1. pristine Al(111), ordered monolayer of the thiol C11H22S (R-SH → RS* + ½ H2, R = undec-10-enyl), 4.15 × 10¹⁴ molecules/cm², 2 per cell: optB88-vdW on rev-vdW-DF2 geometries (remark: not checked against measurements; a thicker slab binds a little more weakly) average reaction energy per adsorbate (uncoated surface and gas as reference, negative = favourable) -2.42 eV
2. bare AlN(10$\bar{1}$0) surface, ordered monolayer of C6H6O (R-OH → RO* + H*, R = phenyl, H* on a surface anion), 2.59 × 10¹⁴ molecules/cm², 2 per cell: BEEF-vdW on rev-vdW-DF2 geometries (remark: not checked against measurements) average reaction energy per adsorbate (uncoated surface and gas as reference, negative = favourable) -3.52 eV
3. pristine Ru(10$\bar{1}$0), ordered monolayer of the carboxylic acid C5H10O2 (R-COOH → RCOO* + ½ H2, R = butyl), 4.36 × 10¹⁴ molecules/cm², 1 per cell: BEEF-vdW on rev-vdW-DF2 geometries (remark: not checked against measurements) average reaction energy per adsorbate (uncoated surface and gas as reference, negative = favourable) -1.77 eV, work function of the unfunctionalized surface 4.97 eV
4. bare m-HfO$_{2}$(001) surface, ordered monolayer of the phosphonic acid C6H6F9O3P (R-PO(OH)2 → RPO3H* + H*, R = 1H,1H,2H,2H-perfluorohexyl, H* on a surface anion), 3.79 × 10¹⁴ molecules/cm², 1 per cell: rev-vdW-DF2 (remark: not checked against measurements; the surface may rebuild to a lower form) average reaction energy per adsorbate (uncoated surface and gas as reference, negative = favourable) -3.89 eV, ΔE$_{rxn}$ per unit area (vs uncoated surface + gas, negative if exothermic) -14.7 eV/nm²